Simulation summary

Formula, Space group, Case, Theory, Remark, Result
beta-Ga2O3, C2/m, "nitrogen at an interstitial site (N_i), charge +1, spin 1, about Cs symmetry, nucleus: N with 1 O at 1.22 Å and 2 Ga at 2.04 to 2.05 Å, part of the defect and with the most spin", HSE06, -, isotropic ¹⁴N hyperfine coupling a 16.3 MHz; axial ¹⁴N hyperfine coupling b (A∥ = a + 2b) -15.6 MHz; quadrupole coupling eQVzz/h of ¹⁴N 1.70 MHz; field-gradient asymmetry η 0.65; net spin on the atom (in its Voronoi cell) 1.072 electrons; net s spin on the atom (in its PAW sphere) 0.024 electrons
beta-Si3N4, P63/m, "substitutional gold impurity at the silicon site (Au_Si), charge 0, spin 1/2, about C1 symmetry, nucleus: N with 2 Si at 1.69 Å and 1 Au at 2.14 Å, with the most spin", r2SCAN on HSE06 geometries, the ground state is unsure; in a test radical the isotropic part was over 25% off the all-electron value, isotropic ¹⁴N hyperfine coupling a 47.9 MHz; axial ¹⁴N hyperfine coupling b (A∥ = a + 2b) 16.8 MHz
BN, F-43m, "vacancy of B next to a vacancy of N, charge -1, spin 1/2, about Cs symmetry, nucleus: N with 3 B at 1.51 to 1.52 Å, with the most spin", PBEsol on HSE06 geometries, -, isotropic ¹⁴N hyperfine coupling a 36.9 MHz; axial ¹⁴N hyperfine coupling b (A∥ = a + 2b) 23.8 MHz; quadrupole coupling eQVzz/h of ¹⁴N 0.84 MHz; net spin on the atom (in its Voronoi cell) 0.452 electrons
wurtzite AlN, P63mc, "carbon–vacancy complex (C_N–V_N), charge +3, spin 1/2, about Cs symmetry, nucleus: N with 4 Al at 1.80 to 1.92 Å, 3.1 Å from the atom with the most spin, mean of 2 alike", HSE06, -, isotropic ¹⁴N hyperfine coupling a 0.22 MHz; axial ¹⁴N hyperfine coupling b (A∥ = a + 2b) 0.91 MHz; quadrupole coupling eQVzz/h of ¹⁴N -0.43 MHz; field-gradient asymmetry η 0.78; net spin on the atom (in its Voronoi cell) 0.013 electrons; net p spin on the atom (in its PAW sphere) 0.010 electrons
Si2N2O, Cmc21, "Fe on Si's site, charge -1, spin 5/2, about C1 symmetry, nucleus: N with 2 Si at 1.67 to 1.68 Å and 1 Fe at 1.89 Å, 1.89 Å from the atom with the most spin", DD-PBE0 on HSE06 geometries, -, isotropic ¹⁴N hyperfine coupling a 4.31 MHz; axial ¹⁴N hyperfine coupling b (A∥ = a + 2b) -0.79 MHz; net spin on the atom (in its Voronoi cell) 0.157 electrons
quartz (SiO2), P3221, "magnesium–nitrogen complex (Mg_Si–N_O), charge +1, spin 1, about C1 symmetry, nucleus: N with 1 O at 1.25 Å and 1 Si at 1.93 Å, part of the defect and with the most spin", DD-PBE0 on HSE06 geometries, -, isotropic ¹⁴N hyperfine coupling a 57.4 MHz; axial ¹⁴N hyperfine coupling b (A∥ = a + 2b) -20.3 MHz; quadrupole coupling eQVzz/h of ¹⁴N 2.69 MHz; net spin on the atom (in its Voronoi cell) 1.423 electrons
α-Al2O3, -, "nitrogen–nitrogen complex (N_O–N_O), charge +2, spin 1, about C1 symmetry, nucleus: N with 1 N at 1.28 Å and 3 Al at 2.01 to 2.12 Å, part of the defect, 1.28 Å from the atom with the most spin", HSE06, -, isotropic ¹⁴N hyperfine coupling a 8.88 MHz; axial ¹⁴N hyperfine coupling b (A∥ = a + 2b) -11.0 MHz; quadrupole coupling eQVzz/h of ¹⁴N -1.59 MHz; field-gradient asymmetry η 0.78; net spin on the atom (in its Voronoi cell) 0.792 electrons; net s spin on the atom (in its PAW sphere) 0.016 electrons
hexagonal GaN, -, "substitutional nickel impurity at the gallium site (Ni_Ga), charge 0, spin 3/2, about C3v symmetry, nucleus: N with 4 Ga at 1.95 to 1.96 Å, 4.9 Å from the atom with the most spin, mean of 6 alike", PBEsol on HSE06 geometries, -, isotropic ¹⁴N hyperfine coupling a 0.81 MHz; axial ¹⁴N hyperfine coupling b (A∥ = a + 2b) 0.31 MHz; quadrupole coupling eQVzz/h of ¹⁴N -0.07 MHz; net spin on the atom (in its Voronoi cell) 0.016 electrons
InGaZnO4, P2/m, "nitrogen–silicon complex (N_O–Si_Ga), Ga and Zn ordered in rows, charge +1, spin 1/2, on the O site with 2 Ga and 2 Zn at a mean 2.03 Å, about C1 symmetry, nucleus: N with 1 Si at 1.76 Å, 1 Ga at 1.99 Å and 1 Zn at 2.04 Å, part of the defect and with the most spin", r2SCAN on HSE06 geometries, in a test radical the isotropic part was over 25% off the all-electron value, isotropic ¹⁴N hyperfine coupling a 58.6 MHz; axial ¹⁴N hyperfine coupling b (A∥ = a + 2b) 38.3 MHz
zincite (ZnO), -, "nitrogen–nitrogen complex (N_O–N_O), charge +1, spin 1/2, about C1 symmetry, nucleus: N with 1 N at 1.18 Å and 2 Zn at 2.10 to 2.16 Å, part of the defect and with the most spin", HSE06, this charge is never the stable one, isotropic ¹⁴N hyperfine coupling a 10.5 MHz; axial ¹⁴N hyperfine coupling b (A∥ = a + 2b) 25.6 MHz; quadrupole coupling eQVzz/h of ¹⁴N 5.02 MHz; field-gradient asymmetry η 0.05; net spin on the atom (in its Voronoi cell) 0.443 electrons; net s spin on the atom (in its PAW sphere) 0.009 electrons
cubic diamond (C), -, "nitrogen–hydrogen complex (N_C–H_i), charge +1, spin 1/2, about C3v symmetry, nucleus: N with 1 H at 1.07 Å and 3 C at 1.49 Å, part of the defect, 2.27 Å from the atom with the most spin", HSE06, -, isotropic ¹⁴N hyperfine coupling a 57.6 MHz; axial ¹⁴N hyperfine coupling b (A∥ = a + 2b) 15.9 MHz; quadrupole coupling eQVzz/h of ¹⁴N -2.62 MHz; field-gradient asymmetry η 0.00; net spin on the atom (in its Voronoi cell) 0.229 electrons; net s spin on the atom (in its PAW sphere) 0.021 electrons
rutile SnO2, -, "substitutional nitrogen impurity at the oxygen site (N_O), charge 0, spin 1/2, about C2v symmetry, nucleus: N with 3 Sn at 2.10 to 2.11 Å, part of the defect and with the most spin", HSE06, -, isotropic ¹⁴N hyperfine coupling a 31.2 MHz; axial ¹⁴N hyperfine coupling b (A∥ = a + 2b) 41.5 MHz; quadrupole coupling eQVzz/h of ¹⁴N 4.35 MHz; field-gradient asymmetry η 0.11; net spin on the atom (in its Voronoi cell) 0.939 electrons; net s spin on the atom (in its PAW sphere) 0.023 electrons